DFT results

* O vacancy near the amorphous Al2O3/amorphous SiO2 interface, 3-coordinated site (all Al) in amorphous Al2O3, 1.2 Å away from interface 1: HSE (remark: one site in one model; this method missed its lab check) isotropic Al-27 hyperfine coupling of the atom with the most spin (charge state +1) 381.7 MHz